First-principles data

PdSn2 (space group Fm-3m) was studied in GGA-PBEsol, where its bulk modulus equals 94 GPa. Within GGA-PBEsol, MoTa2NbC4 (space group P4/mmm) is found to have a bulk modulus of 341 GPa. Within MACE-MPA-0+D3(BJ) (machine-learned potential), AlNbO4 (space group I-4m2) is found to have a bulk modulus of 170 GPa. Mg2Zn4S5Te (space group P3) was studied in PET-MAD-S 1.6 (machine-learned potential), where its bulk modulus equals 63 GPa. Within GGA-PBEsol, HfZrGa (space group P63/mmc) is found to have a bulk modulus of 121 GPa. YTi2Mn3 (space group P4/mmm) was studied in GGA-PBEsol, where its bulk modulus equals 120 GPa. CaIrN (space group P42/mmc) was studied in PET-OMAD-S (machine-learned potential) (remark: doubtful: it relaxed to a cell whose proportions differ from the given one's by over 8%), where its bulk modulus equals 133 GPa. Within PET-MAD-S 1.6+D3(BJ) (machine-learned potential), ordered In0.75Ga0.25Sb (space group Pm) is found to have a bulk modulus of 45 GPa.